Cd$_{2}$FeO$_{6}$, 2D sheet; hybrid DFT (HSE06); magnetic moment per atom: 0.00 μB/atom